Task: estimate the PBEsol result for a (11-20) slab of rhombohedral Si2CGe in R3m, No. 160 (6.7 Å film).
Answer: γ_surf 0.74 J m-2

Q: What does Stillinger-Weber (force field) give for a (11-20) slab of trigonal ZnHgCdS3 in P3m1, No. 156 (8.0 Å film)?
A: The γ_surf is 0.88 J m-2.

Q: What does PET-OMAD-S (machine-learned potential) give for a (100) slab of orthorhombic PtTiSi2 in Pmn21, No. 31 (8.0 Å film)?
A: The γ_surf is 1.36 J m-2.

Q: What does revPBE give for the (100) surface of WGeSi in I4mm (9.9 Å film) (remark: doubtful: it includes the strain energy of another functional's geometry)?
A: The γ_surf is 2.11 J m-2.

Task: estimate the PBEsol result for the (11-20) surface of Zr2Co2PSb in R3m (6.3 Å film) (remark: doubtful: it includes the strain energy of another functional's geometry).
Answer: γ_surf 2.13 J m-2

Q: What does PET-OMat-S (machine-learned potential) give for a (11-20) slab of trigonal NiCoFe in P3m1, No. 156 (10.0 Å film)?
A: The γ_surf is 2.19 J m-2.

Q: What does PET-MAD-S 1.6 (machine-learned potential) give for the (11-20) surface of TiNbCN in R3m (4.6 Å film)?
A: The γ_surf is 3.35 J m-2.

Q: What does SevenNet-0 (machine-learned potential) give for a (11-20) slab of trigonal SrGeTeS6 in P312, No. 149 (9.5 Å film) (remark: doubtful: the cells may differ in a second way, such as a distortion that only some of them made, so their differences needn't come from the stated change)?
A: The γ_surf is -0.16 J m-2.

Q: What does MACE-MPA-0 (machine-learned potential) give for a (11-20) slab of hexagonal titanium monosulfide in P-6m2, No. 187 (11.2 Å film)?
A: The γ_surf is 1.36 J m-2.

Q: What does PBE give for a (100) slab of orthorhombic Cu2SrO3 in Cmmm, No. 65 (4.0 Å film)?
A: The γ_surf is 0.81 J m-2.

Task: estimate the rSCAN result for a (001) slab of rock-salt sodium fluoride in Fm-3m, No. 225 (11.7 Å film) (remark: doubtful: it includes the strain energy of another functional's geometry).
Answer: γ_surf 0.39 J m-2

Task: estimate the PBE result for a (10-10) slab of rhombohedral Sn2CdHgBa4 in R-3m, No. 166 (5.2 Å film).
Answer: γ_surf 0.48 J m-2